β-N4Si3, zinc atom occupying a silicon lattice site (ZnSi), charge-neutral, N↑ − N↓ = 2 / r2SCAN (remark: the force constants are rough; sensitive to a small gap between the defect's levels) / stretching force constant between Zn and N (the 2 nearest N) 11.7 eV/Å² / stretching force constant between Zn and N (the 3rd nearest N) 8.3 eV/Å² / stretching force constant between Zn and N (the 4th nearest N) 7.6 eV/Å²
amorphous InZnO_x (In/Zn = 1/5), O atom (neighbours Zn at 1.99 Å (which has 3 O), Zn at 2.09 Å (5 O), Zn at 2.17 Å (4 O), Zn at 2.21 Å (4 O), In at 2.23 Å (6 O); 2.63 Å from the defect) at an O vacancy holding one H (charge +1; as H on metal; the missing O was bonded to 4 Zn; nearest metals Zn at 1.9 Å, Zn at 1.9 Å, Zn at 2.1 Å, Zn at 2.6 Å and Zn at 3.2 Å) / LAK on r²SCAN geometries (remark: such values missed their lab check; a learned potential made the glass) / quadrupole coupling C_Q of ¹⁷O 1.67 MHz / field-gradient asymmetry η 0.74
gas-phase conversion of BCl2NH2 to BCl(NH2)2 via protonolysis by NH3 with release of HCl / ωB97M-V//ωB97X-D3(BJ) (remark: this method missed its lab check on activation energies) / activation enthalpy at 298 K (from separated reactants, singlet path) 33.1 kJ/mol
barium-doped tetragonal HfO2 (space group P42/nmc) with Ba on 6.25% of its cation sites and compensating vacancies on 3.12% of its O sites, epitaxially strained to the (001) plane of the polar phase at +2% biaxial strain, in its own lowest-energy orientation, single Hf30Ba2O62 SQS / r²SCAN+rVV10 (remark: the tetragonal cell is distorted, and is tetragonal only on average) / mean bond length of Ba 2.637 Å
gaseous MgCp(NHtBu), name: (tert-butylamido)(cyclopentadienyl)magnesium / ωB97M-V//ωB97X-D3(BJ) (remark: not checked against measurements; the ion is at best metastable) / adiabatic electron affinity -0.15 eV / anion vertical detachment energy 0.43 eV
monoclinic O2Zr, germanium-fluorine pair (GeZr–FO), most favourable atomic arrangement for each defect charge / HSE06 (remark: not checked against measurements) / lowest principal value of the elastic dipole (positive if it expands the crystal) (charge +1, Fermi level at the valence band top) -6.9 eV / middle principal value of the elastic dipole (positive if it expands the crystal) (charge +1, Fermi level at the valence band top) -5.7 eV / highest principal value of the elastic dipole (positive if it expands the crystal) (charge +1, Fermi level at the valence band top) 6.6 eV
HfO2, recoiling O atom, monoclinic baddeleyite structure, axes a < b < c, β = 99°, bonded to 3 Hf, 192-atom cell at 0 K, kicked along [0.28 -0.91 -1], 45° from pointing at a bonded neighbour, on a line that passes 0.3 Å from the O atom 2.5 Å ahead, one trajectory after a recoil of 39.1 eV / r²SCAN molecular dynamics (remark: the pseudopotentials are a few % off in the closest collision) / kinetic energy of the struck atom (at 2.59 fs) 35.88 eV / kinetic energy of the struck atom (at 3.64 fs) 32.74 eV / kinetic energy of the struck atom (at 5.83 fs) 24.47 eV / kinetic energy of the struck atom (at 8.3 fs) 18.31 eV / kinetic energy of the struck atom (at 12.83 fs) 3.18 eV / kinetic energy of the struck atom (at 19 fs) 0.59 eV
amorphous In-Ga-Zn oxide (In:Ga:Zn = 1:4:1), O atom (bonded to 2 Ga and 1 Zn; to 2 Ga and 2 Zn without the defect; 2.92 Å from the defect) at an O vacancy (charge 0; the missing O was bonded to 1 Ga and 2 Zn; nearest metals Zn at 1.5 Å, Ga at 1.7 Å, Zn at 1.9 Å, Ga at 3.2 Å and In at 3.6 Å) / LAK on r²SCAN geometries (remark: such values missed their lab check; a learned potential made the glass; includes a lasting rearrangement of the glass) / quadrupole coupling C_Q of ¹⁷O 4.58 MHz
Si2Ti (Cmcm, #63), free-standing [100] NW (diameter 1.36 nm), wire stoichiometry Ti12Si24, 36 atoms in the 1D unit cell / r2SCAN (remark: magnetic here, unlike the bulk, perhaps spuriously; functionals differ widely on its moments; its moments gain little, and may vanish with more k-points) / density of states at the Fermi level 0.533 states/(eV atom)
AlN, gold atom occupying an aluminum lattice site (AuAl), net magnetization 2 μB (q = +2), 3 μB (q = +1) / HSE06 (remark: such values missed their lab check) / emission width at 0 K (electron capture at charge +2) 0.47 eV
amorphous InGaZnO4 (bare surface), one impact of a neutral 25 eV Ar atom, normal impact, in-plane distance from the aim point 1.57 Å for Ga (depth 1.9 Å) and 1.76 Å for O (depth 2.2 Å), sample at 0 K, depths referenced to the topmost host atom, negative outward / r²SCAN molecular dynamics (remark: one trajectory, not a mean; a learned potential made the glass) / distance from the projectile to its nearest atom (at 1.2 fs) 3.35 Å / distance from the projectile to its nearest atom (at 7.1 fs) 2.98 Å / distance from the projectile to its nearest atom (at 13 fs) 2.72 Å / distance from the projectile to its nearest atom (at 19 fs) 2.29 Å / distance from the projectile to its nearest atom (at 25.1 fs) 1.91 Å / distance from the projectile to its nearest atom (at 30.3 fs) 1.82 Å
Ru(0001) covered by a quarter monolayer of hcp-hollow O in a (2×2) structure, band of the bend of CH bonded to two C and Pt (the 2nd highest in wavenumber of 7 such; one mode per cell) at the reacting site after the step Pt(MeCp)Me3 → Pt(MeCp)Me2* + Me*, cell area 1.0 nm² / PBEsol (remark: not checked against measurements; the product may have lower forms) / infrared intensity (per cell, field normal to the surface) 0.1 km/mol
out-diffusion of C at the ε-TaN(10-11) surface terminated by N, C coverage 1.2 nm⁻², lowest-energy subsurface site (depth ≤ 2.15 Å) → lowest-energy adsorption site / r²SCAN+rVV10 on rescaled rev-vdW-DF2 geometries (remark: not checked against measurements; a host atom moved far off its site; metastable, as a structure with a displaced host atom lies lower) / overall barrier (without zero-point energy) 1.30 eV
HfZrO4 (Pc), N on O's site next to Sc on Hf's site, polar orthorhombic phase, Hf and Zr in alternate (001) planes, charge +1, spin 1/2, on the O site with 2 Hf and 1 Zr at a mean 2.11 Å, about C1 symmetry, nucleus: Zr with 7 O at 2.04 to 2.44 Å, 3.25 Å from the atom with the most spin / PBEsol on HSE06 geometries (remark: the isotropic part is numerically unsure by about 3 MHz; the isotropic part lacks core polarization) / isotropic ⁹¹Zr hyperfine coupling a -15.2 MHz
ZrI4* + AlCl3* → AlCl3I* + ZrI3* over Al-terminated ZrAl3(110) in the D0_23 structure / rev-vdW-DF2 (remark: this method puts whole depositions too far uphill) / reaction energy (each species adsorbed separately) 1.22 eV
amorphous InZnO_x (In/Zn = 1/1), Zn atom (bonded to 4 O; 3.52 Å from the defect) at an O vacancy (charge +2; the missing O was bonded to 1 In and 2 Zn; nearest metals Zn at 2.1 Å, Zn at 2.1 Å, In at 2.5 Å, In at 3.4 Å and Zn at 3.5 Å) / r2SCAN (remark: such values missed their lab check; a learned potential made the glass) / quadrupole coupling C_Q of ⁶⁷Zn 11.9 MHz / field-gradient asymmetry η 0.82
gaseous AlMe2(iBu), name: isobutyldimethylaluminium / G0W0@ωB97X-D3(BJ)//ωB97X-D3(BJ) (remark: not checked against measurements) / binding energy of occupied level 2 (counted from the highest, with levels of like energy grouped) 10.0 eV / binding energy of occupied level 3 (counted from the highest, with levels of like energy grouped) 11.6 eV / binding energy of occupied level 4 (counted from the highest, with levels of like energy grouped) 11.7 eV / binding energy of occupied level 5 (counted from the highest, with levels of like energy grouped) 12.3 eV / binding energy of occupied level 6 (counted from the highest, with levels of like energy grouped) 12.7 eV / binding energy of occupied level 7 (counted from the highest, with levels of like energy grouped) 13.3 eV
loss of one H atom from adsorbed CH3N(C)CHCH(O)N(CH2)CH3 to the Co(0001) surface, leaving CH3N(C)CHCH(O)N(CH)CH3* and H* / rev-vdW-DF2 / C-H distance in the transition state (breaking bond) 1.70 Å / magnitude of the transition state's imaginary frequency (rigid slab) 838 cm-1 / net Bader charge on the adsorbate in the transition state -1.44 e / zero-point correction to the forward barrier -0.17 eV
model of the nitrided Si(110)–SiO2 interface, Si atom (bonded to 3 O at 1.60 to 1.61 Å and 1 N at 1.73 Å; bonded to the added O; 0.8 Å into the amorphous SiO2 from the interface) at an N dangling bond (backed by two Si) with O in place of the N (charge 0; 0.1 Å into the amorphous SiO2 from the interface) in a stack / HSE06 (remark: one small model of the interface) / intrinsic-atomic-orbital (IAO) charge of Si (ground state) 1.73 e
amorphous GaZnO_x (Ga/Zn = 5/1), Ga atom (neighbours O at 1.80, 1.82 and 1.86 Å; nearest metal Ga at 2.59 Å; 2.47 Å from the defect) at an O vacancy holding one H (charge 0; as H on metal; the missing O was bonded to 3 Ga; nearest metals Ga at 1.8 Å, Ga at 1.9 Å, Ga at 2.5 Å, Ga at 3.0 Å and Zn at 3.0 Å) / HSE06 on r²SCAN geometries (remark: a learned potential made the glass; this form is never the stable one in HSE06) / net s spin on the atom (in its PAW sphere) 0.023 electrons / net p spin on the atom (in its PAW sphere) 0.061 electrons / net d spin on the atom (in its PAW sphere) 0.025 electrons
a single In adatom at a close-packed step of Pt(100) / RPBE (remark: the same calculation in r2SCAN+rVV10 missed its lab check on metal adatoms) / adsorption energy at the step's foot, from the free atom (negative if bound) -3.785 eV
rhombohedral LaAlO3 (R-3c), Gd on Al's site / DD-RSH-CAM / emission width at 300 K (electron capture at charge +1) 0.81 eV
fluorinated anatase TiO2 (101) with 5.2 terminal F per nm² plus 5.2 bridging F per nm², C atom (bonded to 3 H and O) of intact adsorbed MeOH, θ = 0.86 nm⁻² / r²SCAN+rVV10 / bond length C-H 1.09 Å / bond length C-O 1.44 Å / height above the adsorbate-free surface's top heavy atom 1.3 Å
α-quartz GeO2 (P3121, #152), vacancy-yttrium pair (VO–YGe), charge 0, spin 1/2, about C1 symmetry, nucleus: Y with 6 O at 2.07 to 3.01 Å, part of the defect, 3.47 Å from the atom with the most spin / PBEsol on HSE06 geometries (remark: this charge is never the stable one; the isotropic part lacks core polarization) / isotropic ⁸⁹Y hyperfine coupling a -5.77 MHz / axial ⁸⁹Y hyperfine coupling b (A∥ = a + 2b) -0.47 MHz
S on Si's site near the interface of pseudomorphic Si0.75Ge0.25 on Si(001), 3.3 Å into the Si0.75Ge0.25 from interface 1 / TASK (remark: one site in one model; the same calculation in HSE06 missed its lab check) / transition level above valence band of Si0.75Ge0.25 (+2/+1) 0.03 eV / transition level above valence band of Si0.75Ge0.25 (+1/0) 0.62 eV
an Al vacancy near the interface of Al2O3 on Al0.25Ga0.75N(0001), 4.1 Å into the Al0.25Ga0.75N from interface 2, the N face, (000-1), of Al0.25Ga0.75N against Al2O3, at a site bonded to 4 N / HSE06 (remark: one site in one model) / net spin moment (charge state -2) 1 μB / shortest distance across the vacancy, N-N (charge state -2) 3.50 Å / largest Hirshfeld spin of one atom, on N (charge state -2) 0.75 μB
ScAl7N8 (Cm), Ag on Al's site, an ordered alloy, on the 2a site with 4 N neighbours at a mean 1.91 Å / HSE06 (remark: less sure for a partly filled d or f shell; the host's gap may be too narrow) / transition level above valence band (+1/0) 0.78 eV / transition level below conduction band (+1/0) 4.56 eV / transition level above valence band (0/-1) 1.53 eV / transition level below conduction band (0/-1) 3.82 eV / transition level above valence band (-1/-2) 2.25 eV / transition level below conduction band (-1/-2) 3.10 eV
4H-CSi, silicon-magnesium pair (SiC–MgSi), on the quasi-cubic site of C and the quasi-cubic site of Si, net spin 1 μB at charge -1 and 0 μB at charge -2 / r2SCAN (remark: the pair isn't bound at some charges; such energies were too low in their lab check) / vertical emission energy if radiative (electron capture at charge -1) 0.28 eV / vertical photoionization energy (electron release from charge -2) 0.89 eV / vertical emission energy if radiative (hole capture at charge -2) 1.72 eV / vertical photoionization energy (hole release from charge -1) 2.33 eV
clean Mo(110), F atom (bonded to Ta) of intact adsorbed TaF5, θ = 0.89 nm⁻² / r²SCAN ΔSCF on r²SCAN+rVV10 geometries (remark: not checked against measurements; partly dissociated, with a bond stretched by over 18%) / core-level F 1s binding-energy shift (relative to F bonded to Ta in gaseous TaF5, a mean over 5 such atoms, after adding the adsorbate-free surface's work function) -3.84 eV / initial-state part of the F 1s shift (relative to F bonded to Ta in gaseous TaF5, a mean over 5 such atoms, after adding the adsorbate-free surface's work function) -1.18 eV / final-state (screening) part of the F 1s shift (relative to F bonded to Ta in gaseous TaF5, a mean over 5 such atoms, after adding the adsorbate-free surface's work function) -2.66 eV
compacted SiO2 glass, reaction Si-O + HCl → Si-Cl + H-O of one molecule with one Si-O bond, attack on Si bonded to 4 O, cleaving one typical 1.63 Å bond to O that bridges 2 Si at 124° / rev-vdW-DF2 on r²SCAN+rVV10 geometries (remark: the same calculation in r2SCAN+rVV10 missed its lab check on reaction energies; the glass is a bond-switching model; the attacked bond doesn't fully break) / reaction energy (from the free gas and the empty glass, negative if favourable) 1.78 eV
alpha-OSn, cerium atom occupying a tin lattice site (CeSn) / DD-RSH-CAM (remark: a further charge may be stable; this method missed its lab check) / highest stable charge 1 e / lowest stable charge 0.00 e
amorphous oxide with a metal composition of In:Ga:Zn = 2:3:1, Ga atom (neighbours O at 1.79, 1.84, 1.88 and 1.89 Å; nearest metal Ga at 2.96 Å; 1.93 Å from the defect) at an O vacancy (charge +2; the missing O was bonded to 1 In and 2 Ga; nearest metals Ga at 1.9 Å, Ga at 2.3 Å, In at 2.5 Å, In at 3.0 Å and Ga at 3.2 Å) / LAK on r²SCAN geometries (remark: such values missed their lab check; a learned potential made the glass) / quadrupole coupling C_Q of ⁷¹Ga 19.7 MHz / field-gradient asymmetry η 0.41